First-principles data

compound; symmetry; functional; field gradient Vzz (Na) [×10²¹ V/m²]; field gradient's asymmetry (Na); quadrupole coupling size (Na) [MHz]; highest NQR line (Na) [MHz]; field gradient Vzz (Ag) [×10²¹ V/m²]; field gradient's asymmetry (Ag)
NaAg2ICl8; P2/m; r2SCAN+rVV10; 1.70; 0.04; 4.27; 2.13; -5.98; 0.57